Simulation summary

We ran DD-PBE0 on HSE06 geometries on a pair made of Ag on the Zn site and the Zn vacancy in wurtzite zinc monoxide [P6₃mc, hexagonal] (charge -2, spin 1/2, about Cs symmetry, nucleus: Zn with 4 O at 1.89 to 2.00 Å, 2.96 Å from the atom with the most spin, mean of 2 alike) and found that its quadrupole coupling constant of ⁶⁷Zn is -16.3 MHz and its Voronoi atomic spin population ρ is 0.003 electrons.